According to DFT-r2SCAN, PdPt3Si2 [Pmc21] has an electrons per atom (filled shells, Pd 4d) of 9.3, a band centre from the Fermi level (filled shells, Pd 4d) of -3.42 eV, an electrons per atom (filled shells, Pt 5d) of 9.0, a band centre from the Fermi level (filled shells, Pt 5d) of -4.25 eV, an electrons per atom (filled shells, Si 3p) of 2.8 and a band centre from the Fermi level (filled shells, Si 3p) of -5.31 eV.

According to r2SCAN+rVV10, monoclinic C10H18P2Pb [C2/c, monoclinic] has an electron density of states mass of 0.98 m_e, an effective density of conduction states at 300 K of 2.4e+19 per cm³, a distance to the next conduction band of 0.53 eV, a hole mass of 1.3 m_e, a hole density of states mass of 2.3 m_e and an effective density of valence states at 300 K of 8.8e+19 per cm³.

According to DFT-r2SCAN, W3B2 [Immm] has a unscreened plasma energy of free electrons of 4.85 eV, a least unscreened plasma energy over polarisations of 4.33 eV, a sunlight absorbed by an opaque piece of 39 %, a daylight through a 10 nm film of 18 %, a width of hyperbolic range of 0.00 eV and a mean interband ε2 from 800 to 2500 nm of 44.

At the DFT-r2SCAN level, orthorhombic PtNiMnTa [Pmmm, orthorhombic] shows a colour CIELAB (L*) of 80, a colour CIELAB (a*) of -1, a colour CIELAB (b*) of -1 and a colour CIELAB (C*) of 2.

According to DFT-r2SCAN, hexagonal Ga2Ni3La [P6/mmm, hexagonal] has a unscreened plasma energy of free electrons of 3.86 eV, a least unscreened plasma energy over polarisations of 2.54 eV, a lowest plasmon of 13.90 eV, a plasmonic quality −ε1/ε2 at 633 nm of 0.20, a sunlight absorbed by an opaque piece of 41 % and a daylight through a 10 nm film of 26 %.

At the DFT-r2SCAN level, tetragonal Pd14VMg [P4/mmm, tetragonal] shows a quadrupole coupling size (V) of 1.50 MHz and a highest NQR line (V) of 0.322 MHz.

According to r2SCAN+rVV10, rhombohedral La8Ge3PTe4 [R-3m, rhombohedral] has a states at the Fermi level per eV per atom of its element (Te 5p) of 0.041.

At the DFT-r2SCAN level, CoSbSe [Pmn21] shows a volume of 18.6 Å³ per atom.

At the r2SCAN+rVV10 level, orthorhombic BaTe5 [Cmmm, orthorhombic] shows an electrons per atom (filled shells, Ba 5p) of 6.0, a band centre from the Fermi level (filled shells, Ba 5p) of -14.08 eV, an electrons per atom (filled shells, Te 5s) of 1.9, a band centre from the Fermi level (filled shells, Te 5s) of -11.42 eV, an electrons per atom (filled shells, Te 5p) of 4.3 and a band centre from the Fermi level (filled shells, Te 5p) of -3.10 eV.

According to DFT-r2SCAN, monoclinic ZnGe2As3 [Cc, monoclinic] has a volume of 23.5 Å³ per atom.

According to DFT-r2SCAN, orthorhombic AuNi2Ca6 [Immm, orthorhombic] has a mean Bader basin volume (Ca) of 18.3 Å³, a mean Bader basin volume (Ni) of 34.7 Å³ and a mean Bader basin volume (Au) of 53.3 Å³.

At the r2SCAN+rVV10 level, triclinic C9H8N2O [P-1, triclinic] shows an electrons per atom (filled shells, C 2p) of 2.7, a band centre from the valence band top (filled shells, C 2p) of -4.82 eV, an electrons per atom (filled shells, H 1s) of 0.7, a band centre from the valence band top (filled shells, H 1s) of -5.61 eV, an electrons per atom (filled shells, O 2p) of 4.6 and a band centre from the valence band top (filled shells, O 2p) of -3.66 eV.

At the r2SCAN+U+rVV10 level, rhombohedral FeC4O4·2H2O [R-3, rhombohedral] shows a mean Bader charge (Fe) of 1.58 e, a mean Bader charge (H) of 0.65 e, a mean Bader charge (C) of 0.87 e and a mean Bader charge (O) of -1.27 e.

At the DFT-r2SCAN level, trigonal LaPbRbCl6 [P-31c, trigonal] shows a r2SCAN gap without the coupling of 4.62 eV.

At the r2SCAN+U level, Na2YMoF8 [P2/m] shows a hole mass (along a) of 5.7 m_e.

According to DFT-r2SCAN, Ca3SbN [P63/mmc] has a nearest neighbours (Ca–N) of 2.34 Å and a nearest neighbours (Ca–Sb) of 3.42 Å.